Formula & Space group & Case & Functional & Remark & Result \\
\hline
CsCl-type MgAg & - & - & LAK & not checked against measurements & areal ballistic conductance for transport normal to the (001) plane 0.794 ×10¹⁵ S/m²; areal ballistic conductance for transport normal to the (110) plane 0.798 ×10¹⁵ S/m²; areal ballistic conductance for transport normal to the (111) plane 0.850 ×10¹⁵ S/m²; average Sharvin conductance per unit area over all plane orientations 0.813 ×10¹⁵ S/m² \\
O-deficient site (V_O) with 2 H added, close to the a-SiO2/a-InGaZnO4 interface & - & z = 5.6 Å into amorphous SiO2, with z = 0 at interface 1 & HISS & one site in one model; a metastable level in HSE06; the passivant doesn't stay bonded at the defect; the same calculation in HSE06 missed its lab check & E(+3/+2) − E_V, with E_V of amorphous InGaZnO4 1.50 eV \\
amorphous In-Ga-Zn oxide (In:Ga:Zn = 3:2:1) & - & O atom (bonded to 1 In, 2 Ga and 1 Zn; 3.78 Å from the defect) at an O vacancy holding two H (charge 0; as two H on metals; the missing O was bonded to 2 In and 1 Zn; nearest metals In at 2.0 Å, Zn at 2.3 Å, In at 2.4 Å, Ga at 2.8 Å and Ga at 3.4 Å) & LAK on r²SCAN geometries & such values missed their lab check; a learned potential made the glass & electric quadrupole coupling constant C_Q of the O-17 nucleus 3.23 MHz \\
the gas-phase dissociative electron attachment e⁻ + SiBr2I2 → SiBrI2 + Br⁻ & - & - & CCSD(T)//ωB97X-D3(BJ) & not checked against measurements & 0 K thermochemical limit for the reaction 0.34 eV \\
gas-phase reaction CoCl2(C2H4) → CoCl2 + C2H4 & - & - & ωB97M-V//PBE0-D3(BJ) & this method missed its lab check & bond dissociation enthalpy (BDE) at 298 K 42.7 kJ mol⁻¹; Δ_rG (298 K, 1 bar) 9 kJ mol⁻¹; Δ_rG (500 K, 1 bar) -15 kJ mol⁻¹; Δ_rG (700 K, 1 bar) -39 kJ mol⁻¹ \\
free pair of neutral manganese and selenium atoms & - & Se → Mn (at rest), vs. E_lab, classical scattering on the repulsive part of V(r), lowest state found & scalar-relativistic r²SCAN & not checked against measurements & elastic stopping cross section at 244 eV 445 eV Å²; elastic stopping cross section at 731 eV 828 eV Å²; elastic stopping cross section at 2437 eV 1440 eV Å²; elastic stopping cross section at 7312 eV 2160 eV Å² \\
aqueous equilibrium [PbF3]⁻ + F⁻ + H2O ⇌ [PbF4(H2O)]²⁻ & - & - & r²SCAN-D4/SMD//B3LYP-D4 with 12 explicit outer waters & the same calculation in ωB97M-V/SMD missed its lab check; the method's mean absolute error on like measurements is 1.9 log units & log K for binding at 25 °C -1.2 \\
molybdenum (111) surface with adsorbed CH3C & - & surface cell area 1.2 nm² & rev-vdW-DF2 & - & average formation energy per adsorbate with respect to CH4 and H2 gases, 8.3 adsorbates/nm² 1.39 eV \\
a-In-Zn-O (cation ratio In:Zn = 1:1) & - & O atom (bonded to 2 In and 2 Zn at 1.97 to 2.25 Å), quenched, defect-free, sample ID 1 & r²SCAN with semicore states & such values missed their lab check; a learned potential made the glass & electric quadrupole coupling constant C_Q of the O-17 nucleus 0.70 MHz \\
polar orthorhombic (Pca21) Hf0.5Zr0.5O2 with V on 6.25% of the cation sites and N on 3.12% of the anion sites & - & zero external stress, one Hf15Zr15V2O62N2 SQS supercell, one domain, index 1 for the long axis and 3 for the polar axis, pointing along P relative to fluorite & PBEsol & not checked against measurements; functionals disagree widely & d33 -2.1 pm/V; thin-film piezoelectric coefficient d33,f along c, substrate-clamped -4.64 pm/V \\
a free-standing (100) film of 6 cation layers cut from θ (C2/m) Al2O3 & - & indexed on a 11.8 × 2.9 × 5.6 Å cell, 2×1 cell, with 5 H2O taken up on each face per 33 Å² cell & r²SCAN+rVV10 & the same calculation in HSE06 missed its lab check; some molecules are loosely bound and turn easily; sensitive to the arrangement of H; the k-mesh can miss a band edge & ionisation energy from the bulk band edge (face with the higher vacuum level) 4.77 eV; ionization energy from the bulk VBM at the surface with the lower vacuum level 4.74 eV \\
SiO2 layer on Si0.75Ge0.25(001) strained to match silicon in-plane & - & Si dangling bond (backed by two Si and one Ge, a centre of the Pb family) near the interface, 0.9 Å into the Si0.75Ge0.25 from interface 1, total charge +1, reaction: Si-H + H on an anion → bare Si + H2 & HISS + transition-state theory with a kT/h prefactor & one path at one site in one model; an end point may not be fully relaxed; the reactants have a lower arrangement; the same calculation in HSE06 missed its lab check & log10(k_forward [s⁻¹]), ZPE included, at 125 °C 5.1; log10(k_forward [s⁻¹]), ZPE included, at 400 °C 8.5 \\
Ga2O3 (amorphous) & - & O atom (bonded to 3 Ga; 2.78 Å from the defect) at an O vacancy holding one H (charge +1; as H on metal; the missing O was bonded to 3 Ga; nearest metals Ga at 1.8 Å, Ga at 2.0 Å, Ga at 2.3 Å, Ga at 3.1 Å and Ga at 3.2 Å) & r2SCAN & such values missed their lab check; a learned potential made the glass & electric quadrupole coupling constant C_Q of the O-17 nucleus 5.34 MHz; asymmetry parameter η of the electric field gradient tensor 0.50 \\
4H-SiC & P6_3mc, no. 186 & H interstitial neighboring a N interstitial, 4H polytype, charge +1, spin 1/2, about Cs symmetry, nucleus: N with 1 C at 1.35 Å and 2 Si at 1.75 to 1.77 Å, part of the defect and with the most spin & HSE06 & - & atomic p spin population ρ_p (PAW sphere) 0.321 electrons \\
LiPt3B & P-62m & r2SCAN structure & PBEsol + Boltzmann transport with a constant mean free path & the same calculation in r2SCAN missed its lab check; so anisotropic that a polycrystal's value can lie far from the mean & n_H(295 K) from the magnitude of the mean Hall coefficient 24.8 ×10²² cm⁻³; μ_H/λ at 295 K (mean free path λ in nm) 0.195 cm2/V·s \\
otherwise clean GaN(10-10), with one Al atom in the nearest like top site that isn't bonded to the site & - & reaction H* + H* → H2(g) (recombinative desorption) at two bonded surface atoms (Ga-H and N-H), 1.32 nm² cell & RPBE//r²SCAN+rVV10 & r2SCAN+rVV10 missed its lab check on barriers & activation energy E_a 2.41 eV; reverse barrier from the adsorbed products 0.79 eV \\
non-crystalline In–Ga–Zn oxide with [In]:[Ga]:[Zn] = 2:1:2 & - & O atom (neighbours Ga at 2.01 Å (which has 5 O), In at 2.09 Å (3 O), In at 2.23 Å (6 O), In at 2.49 Å (6 O); 3.33 Å from the defect) at an O vacancy holding one H (charge 0; as H on metal; the missing O was bonded to 2 In and 1 Ga; nearest metals Ga at 1.6 Å, In at 1.8 Å, In at 3.2 Å, Ga at 3.2 Å and Zn at 3.5 Å) & r2SCAN & a learned potential made the glass; this form is never the stable one in HSE06 & atomic s spin population ρ_s in the PAW sphere 0.004 electrons; p-electron spin moment of the atom within its PAW sphere 0.048 electrons \\
polar orthorhombic (Pca21) ZrO2 with Sn on 3.12% of the cation sites and uncompensated vacancies on 3.12% of the O sites & - & stress-free, one quasi-random Zr31SnO62 cell & HSE06 & not checked against measurements & calculated band-gap energy (counting any defect levels) 2.42 eV \\
the reaction Ru(C6H6)* → Ru* + C6H6* on Al-terminated RuAl(100) & - & - & rev-vdW-DF2 & this method missed its lab check; only an estimate, as no saddle converged & activation energy from the adsorbed reactant 2.10 eV \\
MoSi2 & I4/mmm, no. 139 & freestanding (001) thin film (t = 0.78 nm), slab of 6 atomic layers cleaved to leave Si 1.29 Å above the underlying Mo plane on each face, upper face carrying an ordered array of 9.7 F adatoms per nm² & RPBE on rescaled r²SCAN geometries & this method missed its lab check on elements' work functions & average work function of the top and bottom surfaces 5.33 eV \\
gaseous CdCl & - & name: cadmium monochloride & ωB97M-V without VV10//ωB97X-D3(BJ) & - & total dipole moment 3.55 D \\
Si32P4O74 model of phosphosilicate glass with one phosphorus atom per eight silicon atoms & - & reaction P-O + H2 → P-H + H-O of one molecule with one P-O bond, for cleavage of one typical 1.57 Å bond between the P under attack (bound to 4 O) and the departing O (bound to 1 P and 1 Si, bond angle 153°) & r²SCAN+rVV10 & the glass is a bond-switching model; the highest of 2 saddles; the H passes by way of another atom; a higher saddle may lie on the way & zero-point vibrational energy (ZPVE) correction to the saddle-point energy relative to the free molecule and the gas-free glass 0.14 eV \\
bare HfO2(001) (monoclinic, rearranged, 11.4 HCl adsorbed per nm²) & - & 1.05 nm² surface cell & r²SCAN+rVV10 & a rebuilt layer, which a real surface needn't reach & initial mean Bader charge of surface O later bonded to 1 added H -1.31 e; post-modification mean Bader charge of surface O bound to 1 added H -1.31 e; average backbond length to Hf before the modification for surface O bound to 1 of the added H (intact backbonds only) 2.055 Å; post-modification average O–Hf back-bond distance (unbroken bonds) at surface O sites with 1 added H 2.135 Å \\
cyclo-CH2CH2CH2CHCH adsorbed on Rh(211) & - & - & RPBE//rev-vdW-DF2 & the same calculation in rev-vdW-DF2 missed its lab check on binding energies & harmonic Gibbs free energy of adsorption at 10 Pa and 200 °C 0.58 eV; harmonic Gibbs free energy of adsorption at 10 Pa and 300 °C 0.85 eV; harmonic Gibbs free energy of adsorption at 10 Pa and 400 °C 1.11 eV \\
a-Ga-Zn-O (cation ratio Ga:Zn = 1:1) & - & O atom (bonded to 1 Ga and 3 Zn; to 1 Ga and 2 Zn without the defect; 3.02 Å from the defect) at an O vacancy (charge 0; the missing O was bonded to 3 Ga; nearest metals Ga at 1.5 Å, Ga at 1.7 Å, Ga at 2.7 Å, Zn at 3.1 Å and Zn at 3.2 Å) & r2SCAN & such values missed their lab check; a learned potential made the glass & electric quadrupole coupling constant C_Q of the O-17 nucleus -2.59 MHz; asymmetry parameter η of the electric field gradient tensor 0.54 \\
amorphous Si3N4 with 4.3×10¹⁴ cm⁻² NH2 and 4.3×10¹⁴ cm⁻² NH & - & reaction N-H* + Hf(OiPr)4 → N-Hf(OiPr)3* + iPrOH (Hf(OiPr)4 = tetraisopropoxohafnium) at a full inhibitor layer of acetylacetone (enol) (bound by Hacac + NH2* → C5H7O2* + NH3; 3.4 per nm²), 1.16 nm² slab cell, gas phase at 10 Pa & transition-state theory on r²SCAN+rVV10 & not checked against measurements; crowded by its periodic images; from a constrained structure, not a true saddle; its edge-sharing tetrahedra may be unusually reactive; one patch of a glass that a learned potential made; the slab has a lower form; with estimated vibrations & Arrhenius activation energy of the reaction from the adsorbed state at 250 °C 5.42 eV; log₁₀ of the Arrhenius prefactor for the surface reaction starting from the adsorbed state, in s⁻¹, at 250 °C 13.1; common logarithm of the forward reaction rate coefficient (per second, from the adsorbed state) at 250 °C -39.1 \\
InGaZnO4 (amorphous, low density, 5.24 g/cm³) & - & O atom (bonded to 3 In and 1 Zn at 2.04 to 2.16 Å), quenched, defect-free, sample ID 4 & HSE06 on r²SCAN geometries & such values missed their lab check; a learned potential made the glass & electric quadrupole coupling constant C_Q of the O-17 nucleus -0.98 MHz \\
elementary step *Co(tmeda)Cl2 + *Al(CH3)3 → *Co(tmeda)Cl + *Al(CH3)3Cl on CoAl(110) (Al/Co-terminated) & - & tmeda: tetramethylethylenediamine & r²SCAN+rVV10//rev-vdW-DF2 & the same calculation in rev-vdW-DF2 missed its lab check; the energy of spin polarization is rev-vdW-DF2's; the program warned about an electronic state; may be too high, as its change with spin is borrowed; only an estimate, as no saddle converged; the slab's lower magnetic state isn't used; further bonds break past the saddle & E_a relative to separately adsorbed reactants 1.60 eV \\
wurtzite AlN & P63mc & interstitial N next to interstitial N, charge +2 & r2SCAN & such values missed their lab check, which had only other elements & Al 2p XPS binding energy shift from the pristine host (initial-state approximation, one atom 2.0 Å away from the defect center) 1.42 eV; Al 2p XPS binding energy shift from the pristine host (initial-state approximation, one atom 2.3 Å away from the defect center) 1.25 eV; initial-state Al 2p BE shift vs. the perfect crystal (avg. of 2 atoms, 2.7 Å from defect center) 1.12 eV; initial-state Al 2p BE shift vs. the perfect crystal (avg. of 2 atoms, 3.1 Å from defect center) 1.04 eV; Al 2p XPS binding energy shift from the pristine host (initial-state approximation, one atom 3.4 Å away from the defect center) 1.22 eV \\
non-crystalline In–Ga–Zn oxide with [In]:[Ga]:[Zn] = 3:1:2 & - & O atom (neighbours Ga at 1.81 Å (which has 4 O), In at 2.08 Å (6 O), In at 2.24 Å (5 O); 3.18 Å from the defect) at interstitial H (charge -1; as H on metal; nearest metals In at 1.7 Å, In at 3.1 Å, In at 3.3 Å, Ga at 3.6 Å and Zn at 3.7 Å) & HSE06 ΔSCF on r²SCAN geometries & not checked against measurements; a learned potential made the glass; usually not the lowest form at this charge; without the cell's charged background, about 0.2 eV higher per unit of positive charge & core-electron binding energy shift ΔCEBE of O 1s from the O mean in the defect-free film -0.26 eV \\
bare W(110) & - & F atom (bonded to 3 W of the surface; one of 2 alike) of reacted NF3 (split into N (on W) and 3 × F (on W)), coverage 0.88 per nm² & RPBE ΔSCF on r²SCAN+rVV10 geometries & its lab check passed, but had no case like this; other products may be lower & F 1s BE (vs. E_F, one-point calibration to experiment) 684.98 eV \\
polar orthorhombic (Pca21) Hf0.5Zr0.5O2 with Sc on 6.25% of the cation sites and compensating vacancies on 1.56% of the O sites & - & (111) film at 0% biaxial strain, one quasi-random Hf15Zr15Sc2O63 cell & r²SCAN+rVV10 & not checked against measurements & mean static dielectric constant at fixed strain 22.7; film k value (static, out-of-plane, fixed strain) 22.4; ⟨ε_∞⟩ 4.85; static k value along the long a-axis at fixed strain 19.8; ε_b at fixed strain (static) 23.9; ε_33^S (static, polar axis c) 24.4 \\